Computed values

## rhombohedral ordered Sc₀.₅In₀.₅N in #166, (101̄0) plane strained biaxially by +2%, remaining dimensions unchanged
DFT (PBE) results
average nearest-neighbor distance: 2.303 Å
shortest Sc–X distance (X in the first shell): 2.282 Å
longest center-to-vertex distance in the Sc coordination polyhedron: 2.305 Å

## monoclinic indium gallium aluminum arsenide (In₄GaAlAs₆) in #8, constrained to the In₄GaAlP₆ lattice
DFT (PBEsol) results
average nearest-neighbor distance: 2.459 Å
mean bond length between the As site and its 4 nearest neighbours: 2.485 Å

## orthorhombic barium titanium tin oxide (Ba₃Ti₂SnO₉) in #65, shear strain of +1.12% between the [010] and [100] directions
DFT (r2SCAN) results
average nearest-neighbor distance: 2.155 Å
shortest O–X distance (X in the first shell): 1.959 Å
longest center-to-vertex distance in the O coordination polyhedron: 2.093 Å

## monoclinic magnesium zinc oxide (MgZn₆O₇) in #12, +2.4% [010] uniaxial strain, lateral dimensions fixed
DFT (PBEsol) results
average nearest-neighbor distance: 2.127 Å
shortest Zn–X distance (X in the first shell): 2.124 Å
longest center-to-vertex distance in the Zn coordination polyhedron: 2.168 Å

## tetragonal Ga₃AsSb₂ in #119, (001) plane strained biaxially by +3%, remaining dimensions unchanged
DFT (PBEsol) results
average nearest-neighbor distance: 2.619 Å
shortest Ga–X distance (X in the first shell): 2.564 Å
longest center-to-vertex distance in the Ga coordination polyhedron: 2.673 Å

## tetragonal MoCoNiCu intermetallic in #119, shear strain of +1.5% between the [110] and [001] directions
DFT (PBE) results
average nearest-neighbor distance: 2.538 Å
shortest Cu–X distance (X in the first shell): 2.538 Å
longest center-to-vertex distance in the Cu coordination polyhedron: 2.618 Å

## SnSi3 in Pmma, on the lattice of GeSi3
DFT (r2SCAN) results
average nearest-neighbor distance: 2.331 Å
mean bond length between the Sn site and its 4 nearest neighbours: 2.581 Å

## Ti3S4Se2, sheet
DFT (PBEsol) results
average nearest-neighbor distance: 2.420 Å
vertical distance between the top and bottom atoms: 3.228 Å
unit-cell edge length a: 3.383 Å
length of lattice vector b: 17.62 Å
mean bond length between the Ti site and its 6 nearest neighbours: 2.448 Å